harmonic transition-state theory on optB88-vdW//rev-vdW-DF2 run on elementary step SiBr2* → SiBr* + Br* on the Si termination of C54-TiSi2(111) at 17.6 nm⁻² Si precoverage, 1.36 nm² cell (remark: the same calculation in rev-vdW-DF2 missed its lab check on clean surfaces' barriers; the surface itself rearranges; the layer rearranges into a lower form than its reference; the layer has a lower arrangement that the search missed; the barrier may be far too high, as the path may not begin at the reactant's lowest pose; the search may have missed a lower arrangement of the layer) finished: log10 of the forward rate constant in s⁻¹ (200 °C) = 5.5, log10 of the forward rate constant in s⁻¹ (300 °C) = 6.7, log10 of the forward rate constant in s⁻¹ (400 °C) = 7.6, log10 of the backward rate constant in s⁻¹ (300 °C, per site at unit coverages) = 2.3
harmonic transition-state theory on rev-vdW-DF2 run on dissociation step Mo(NH3)Cl5(ad) → MoCl5(ad) + NH3(ad) on β-Mo2N(001) with mixed Mo/N termination (remark: this method missed its lab check on barriers; only an estimate, as no saddle converged) finished: log10 of the forward rate constant in s⁻¹ (200 °C) = 8.5, log10 of the forward rate constant in s⁻¹ (300 °C) = 9.3, log10 of the forward rate constant in s⁻¹ (400 °C) = 9.9
r2SCAN+rVV10 with HSE06 band edges run on hexagonal MoTe2, Ge atom occupying a Te lattice site (Ge(Te)) (remark: a lower state may be missing) finished: zero phonon line (hole capture at charge -1) = 0.88 eV, relaxation energy (hole capture at charge -1) = 0.30 eV, mean phonon energy (hole capture at charge -1) = 16 meV, lower bound on the Huang Rhys factor (hole capture at charge -1) = 18.9, classical barrier to nonradiative capture (hole capture at charge -1) = 0.29 eV, emission width at 300 K (hole capture at charge -1) = 0.30 eV
r2SCAN+rVV10 run on bare TiN(100), reaction MeSH → CH3S* + H* (by C-H scission, with the H going to the surface's N; MeSH = methanethiol), 1.16 nm² cell (remark: not checked against measurements) finished: reaction energy (from the separated reactants to the adsorbed products) = 0.17 eV
transition-state theory on r2SCAN+rVV10 run on amorphous Si3N4 with 4.3 NH2 and 4.3 NH per nm², tricarbonyl(trimethylenemethane)ruthenium adsorbed on a full inhibitor layer of acetylacetone (enol) (bound by Hacac + NH2* → C5H7O2* + NH3; 3.4 per nm²), less one molecule per cell,, 1.16 nm² cell, gas at 10 Pa (remark: not checked against measurements; one patch of a glass that a learned potential made; the slab has a lower form; with estimated vibrations) finished: log10 of the equilibrium fractional coverage by the intact molecule, ignoring reactions (250 °C) = -8.1
LDA run on wurtzite AlN:O with 6.25% anion-site substitution and 2.08% of cation sites vacant for charge compensation, (0001) film at -2% biaxial strain, Al47N45O3 cell, single domain (remark: not checked against measurements) finished: piezoelectric constant e33 = 1.26 C/m², piezoelectric constant e31 = -0.80 C/m², piezoelectric constant e15 = -0.50 C/m², piezoelectric constant e31,f of a clamped film = -1.15 C/m²
rev-vdW-DF2 on r2SCAN+rVV10 geometries run on one Xe atom on free-standing monolayer h-BN with a six-atom hole (one ring) whose 6 rim atoms each carry one H (remark: r2SCAN+rVV10 missed its lab check on the few such cases measured) finished: adsorption energy (in its physisorption well, negative if bound) = -0.154 eV
scalar-relativistic r2SCAN run on isolated Ca⁰–V⁰ atom pair, lowest electronic state found, spin-unrestricted (remark: spin-contaminated, so the true ground state's may differ) finished: net number of unpaired spins (2 Å apart) = 5, net number of unpaired spins (2.2 Å apart) = 5, net number of unpaired spins (2.4 Å apart) = 5
rev-vdW-DF2 run on SiN(CH3)2* + H* → HN(CH3)2* + Si* on an Si-terminated CoSi2(111) slab (remark: not checked against measurements) finished: reaction energy (each species adsorbed separately) = 0.09 eV
B3LYP-D4/C-PCM run on first intermediate in the aqueous cleavage of the P-O bond of PO(OH)2-OPO(OH)2 (a cluster model of phosphosilicate glass) by HF with H3O⁺, 3 further explicit waters, etchant at 1 mol/L, its parts already together, associative path; at this point: adduct finished: P-O distance (bond to the leaving group) = 1.755 Å, P-F distance (new bond) = 1.722 Å, angle between the new bond and the bond to the leaving group = 171 degrees
r2SCAN ΔSCF on r2SCAN+rVV10 geometries run on amorphous Al2O3 with 7.2 OH per nm², C atom (in C2H6Al; bonded to 3 H and Al; one of 2 alike) of reacted AlMe3 (split into C2H6Al (on O) and CH3 (on Al)), coverage 0.90 per nm² (remark: not checked against measurements; one small patch, and a learned potential made the glass; the surface is metastable, as it has a lower form; other products may be lower) finished: core-level C 1s binding-energy shift (relative to C bonded to 3 H and Al in gaseous AlMe3) = -1.43 eV, initial-state part of the C 1s shift (relative to C bonded to 3 H and Al in gaseous AlMe3) = -0.60 eV, final-state (screening) part of the C 1s shift (relative to C bonded to 3 H and Al in gaseous AlMe3) = -0.83 eV
PBEsol on r2SCAN geometries run on Zr (space group P63/mmc), vacancy-assisted Cu migration, on Zr's site, paired with a vacancy of Zr (remark: not checked against measurements) finished: migration barrier (within the (001) plane) = 0.86 eV, upper bound on the migration barrier (in all three dimensions) = 0.92 eV, top of the highest hop in which the guest moves (above the lowest guest-vacancy pair) = 0.86 eV, solute-vacancy binding energy (positive if they attract) = 0.06 eV